crystal & symmetry & system & method & remark & result \\
\hline
Bi$_2$Ag & P$\bar{3}$m1, #164 & - & vdW-DF2 & - & lowest optical phonon at the zone centre (negative if imaginary) 55.68 cm⁻¹ \\
Bi$_2$La$_8$Te$_4$SeS & C2/m, #12 & - & PET-OMat-S (machine-learned potential) & - & shear modulus (Hill average) 25.01 GPa; Young's modulus (Hill average) 65.19 GPa; Poisson's ratio (Hill average) 0.303; longitudinal speed of sound in a polycrystal 3.622 km/s; transverse speed of sound in a polycrystal 1.925 km/s; elastic Debye temperature 199.5 K \\
TiPbAs$_2$O$_8$ & C2/m, #12 & +3% biaxial strain in the (010) plane & GGA-PBEsol & - & energy relative to the unstrained cell 6.381 meV/atom; mean in-plane stress, positive in tension 2.654 GPa \\
Ga$_2$PbPt$_2$ & P6$_3$/mmc, #194 & - & LDA & - & density of states within about 0.2 eV of the Fermi level 0.337 states/eV per atom \\
LiIBr2 & P63/mmc & - & r²SCAN & - & calculated smallest direct gap 0.976 eV \\
RuInSe4 & P21/c & - & MACE-MPA-0 (machine-learned potential) & doubtful: it relaxed to a cell whose proportions differ from the given one's by over 8% & formation energy -0.27 eV/atom \\
intermetallic Rb2KAu3Bi2 & R-3m & - & r²SCAN & - & formation energy -0.43 eV/atom \\
Pd5Cu3 & I4mm & on the lattice of Ag5Cu3 & GGA-PBEsol & - & elastic constant C33 135.3 GPa; elastic constant C44 64.84 GPa; Poisson's ratio (Hill average) 0.340; longitudinal speed of sound in a polycrystal 4.028 km/s \\
Au$_2$SrGeO$_4$ & I222, #23 & -2% uniaxial strain along [010] & r²SCAN & - & energy relative to the unstrained cell 2.381 meV/atom; uniaxial stress, positive in tension -2.209 GPa \\
Pd$_8$Ge & I4/mmm, #139 & - & HSE12 & - & density of states within about 0.2 eV of the Fermi level 0.606 states/eV per atom \\
SiSb$_4$Se$_7$ & P$\bar{3}$m1, #164 & on the lattice of SiSb4Te7 & HSE & - & calculated band gap 0.25 eV \\
Ir8Ni & I4/mmm & - & PET-OMat-S (machine-learned potential) & - & formation energy 0.02 eV/atom \\
Sn$_3$TiS$_8$ & R$\bar{3}$m, #166 & +2% biaxial strain in the (11-20) plane & r²SCAN & - & calculated band gap 0.73 eV \\
Al$_2$SeS & Cm, #8 & - & rev-vdW-DF2 & - & formation energy -0.82 eV/atom \\
FeBaSO$_6$ & P312, #149 & - & rSCAN & doubtful & hole mass (harmonic mean over directions) 2.957 m_e \\
In$_2$Cu$_2$NiAuTi$_2$ & P$\bar{4}$m2, #115 & - & r²SCAN & - & formation energy -0.27 eV/atom \\
TiHf$_3$S$_4$Se$_4$ & P$\bar{3}$m1, #164 & - & LDA & doubtful: it includes the strain energy of another functional's geometry & formation energy -1.45 eV/atom \\
C$_5$FeO$_5$ & C2/c, #15 & at 4 GPa & SOGGA & doubtful & hole mass (harmonic mean over directions) 4.925 m_e \\
TiZrTaSe6 & P3m1 & -1.5% biaxial strain in the (0001) plane & GAM & - & calculated band gap 0.00 eV \\
PbIrF6 & R-3 & - & GGA-PBEsol & - & formation energy -1.80 eV/atom \\
GeAsSe & Pnna & +4.5% uniaxial strain along [100] & TASK & - & calculated smallest direct gap 2.264 eV \\
ScTl3C3 & P63/mmc & - & GGA-PBEsol & without LO-TO splitting & highest zone-center phonon 533 cm-1 \\
Pd$_5$Ru$_4$ & I4/mmm, #139 & - & GGA-PBEsol & - & volume 14.0 Å³/atom \\
In3Ga3P5As & P3m1 & - & WC & doubtful: it includes the strain energy of another functional's geometry & formation energy -0.27 eV/atom \\
Ni$_4$Pt$_7$ & P$\bar{1}$, #2 & - & r²SCAN & - & formation energy -0.09 eV/atom \\
Sr2Ca2Sb2Se & I4/mmm & - & r²SCAN & - & electron effective mass 0.30 m_e \\
ZnCd$_4$S$_5$ & I$\bar{4}$m2, #119 & -2.4% biaxial strain in the (001) plane & r²SCAN & - & median energy of the optical transitions 6.343 eV; energy relative to the unstrained cell 5.258 meV/atom; mean in-plane stress, positive in tension -1.368 GPa \\
LaAgRb$_2$Cl$_6$ & Fm$\bar{3}$m, #225 & +1.5% biaxial strain in the (110) plane & HSE06@PBE & - & calculated smallest direct gap 5.504 eV \\
GeHfO$_3$ & Pm$\bar{3}$m, #221 & - & MS-PBEl & - & electron effective mass 0.28 m_e \\
Cs$_2$Sb$_2$TeSe$_3$ & P1, #1 & - & r²SCAN & - & electron effective mass 0.65 m_e \\
Pt3Ni5 & R3m & no spin & LDA & doubtful: it includes the strain energy of another functional's geometry & energy relative to the ferromagnetic start 16.88 meV per Ni atom \\
BaCaTi2O6 & Pmm2 & under biaxial strain of +2.4% in the (100) plane & r²SCAN & - & energy relative to the unstrained cell 7.750 meV/atom; mean in-plane stress, positive in tension 3.862 GPa \\